V4Nb2MoWTe16 (Amm2, no. 38)
functional: HSE06
remark: doubtful: it includes the strain energy of another functional's geometry
ΔEf: -0.4 eV per atom